| compound | symmetry | case | functional | remark | E_f [eV] |
|---|---|---|---|---|---|
| scheelite-type calcium selenate | - | neutral Ca vacancy defect, 24-atom cell, from the pure elements | GGA-PBEsol | - | 11.14 |
| PtNiCuAl3 | I4/mmm, #139 | neutral Al on the Cu site, 24-atom cell, from the pure elements | GGA-PBE | doubtful: it includes the strain energy of another functional's geometry | 1.02 |
| W4S5Se3 | P3m1, #156 | neutral W self-interstitial, 36-atom cell, from the pure elements | r²SCAN | doubtful: it includes the strain energy of another functional's geometry | 3.93 |
| HfZrGe2O8 | I-4, #82 | neutral interstitial H atom, 24-atom cell, from the pure elements | revPBE | doubtful: it includes the strain energy of another functional's geometry | 2.99 |
| IrPtO4 | P-3m1, #164 | neutral O vacancy defect (next to 3 Pt), 24-atom cell, from the pure elements | PBE+D3(BJ) | - | 2.26 |
| As2Sb2SeTe5 | Cm | neutral As vacancy (next to 6 Te), 30-atom cell, from the pure elements | PBE+D3 | doubtful: it includes the strain energy of another functional's geometry | 1.18 |
| BaHfO2S | P4mm | neutral Hf interstitial, 30-atom cell, from the pure elements | GGA-PBEsol | doubtful | 2.72 |
| Ag3Cu5O4 | P2/m, #10 | neutral Cu vacancy defect (8-fold site), 24-atom cell, from the pure elements | GGA-PBE | - | 0.81 |
| Cu2ZnSnSe4 | I-42m | neutral O interstitial, 32-atom cell, from the pure elements | MACE-MPA-0 (machine-learned potential) | doubtful | -0.39 |
| Hf5SiN8 | F-43m, #216 | neutral Hf vacancy defect (4-fold site), 28-atom cell, from the pure elements | PET-OMat-S (machine-learned potential) | - | 11.53 |
| Au5CuSn6 | R-3, #148 | neutral interstitial N atom, 24-atom cell, from the pure elements | r²SCAN+SOC | doubtful: it includes the strain energy of another functional's geometry | 1.72 |
| Sn2Ge3Si3 | Pm, #6 | neutral Sn on the Si site (next to 1 Ge and 3 Sn), 32-atom cell, from the pure elements | GGA-PBE | - | 0.36 |
| In3SbBi2 | Pmm2, #25 | neutral In self-interstitial, 24-atom cell, from the pure elements | PET-OMAD-S (machine-learned potential) | - | 0.79 |
| YScInN3 | P3m1, #156 | neutral N self-interstitial, 24-atom cell, from the pure elements | BLYP | doubtful: it includes the strain energy of another functional's geometry | 3.78 |
| InAlSb2 | R3m, #160 | neutral Al vacancy defect, 28-atom cell, from the pure elements | r²SCAN | - | 2.93 |
| CuCoTiO4 | Imma | neutral Co-on-Ti antisite, 28-atom cell, from the pure elements | GGA-PBEsol | - | 5.30 |
| enargite-type copper selenophosphate | - | neutral P vacancy defect, 32-atom cell, from the pure elements | r²SCAN | - | 1.98 |
| Tl2WCl6 | Fm-3m | neutral W-on-Tl antisite, 36-atom cell, from the pure elements | PET-OMat-S (machine-learned potential) | - | 8.13 |
| low cristobalite (silica) | - | neutral interstitial H atom, 24-atom cell, O-rich | WC | doubtful: it includes the strain energy of another functional's geometry | 2.13 |
| Sn3GeTe4 | R3m, #160 | neutral interstitial O atom, 32-atom cell, from the pure elements | GGA-PBEsol | - | -0.80 |
| lithium metatitanate (Li2TiO3) | Immm, #71 | neutral Ti on the Li site, 30-atom cell, from the pure elements | GGA-PBEsol | - | -0.62 |
| Cd8Se5Te3 | Cm, #8 | neutral Se vacancy defect (site 3 of 5), 32-atom cell, from the pure elements | r²SCAN | doubtful: it includes the strain energy of another functional's geometry | 2.76 |
| BaCdSnH2 | P3m1, #156 | neutral Sn vacancy defect, 40-atom cell, from the pure elements | PET-OMAD-S (machine-learned potential) | - | 2.17 |
| potassium tetrafluoroaluminate (KAlF4) | P4/mbm, #127 | neutral Al vacancy defect, 24-atom cell, from the pure elements | PBE+D3 | doubtful: it includes the strain energy of another functional's geometry | 16.79 |
| C15b MgCu4Sn | - | neutral Mg on the Sn site, 24-atom cell, from the pure elements | revTPSS | doubtful: it includes the strain energy of another functional's geometry | 0.54 |
| HfGeTe4 | Cmc2_1, #36 | neutral Ge vacancy defect, 36-atom cell, from the pure elements | r²SCAN+rVV10 | doubtful: it includes the strain energy of another functional's geometry | 1.33 |
| HgZnSSe | P3m1, #156 | neutral S on the Se site (next to 4 Zn), 32-atom cell, from the pure elements | GGA-PBEsol | - | -0.20 |
| Na6Cl5Br | C2/m, #12 | neutral Na vacancy defect (next to 1 Br and 5 Cl), 36-atom cell, from the pure elements | SevenNet-l3i5 (machine-learned potential) | - | 3.64 |
| CuPt-ordered In2PAs | - | neutral interstitial H atom, 28-atom cell, from the pure elements | MACE-MPA-0+D3(BJ) (machine-learned potential) | - | 0.97 |
| MgZnO2 | R3m, #160 | neutral Zn on the Mg site, under +3% of biaxial strain in the (0001) plane ({111} on the underlying cubic axes), 28-atom cell, from the pure elements | AM05 | doubtful: it includes the strain energy of another functional's geometry | 2.25 |
| IrAuAg2 | Pmm2, #25 | neutral Ir vacancy defect, 32-atom cell, from the pure elements | GGA-PBE | - | -0.12 |
| SnGeO4 | Pnc2, #30 | neutral O vacancy defect (next to 1 Ge and 2 Sn), 24-atom cell, from the pure elements | MACE-MPA-0 (machine-learned potential) | - | 3.88 |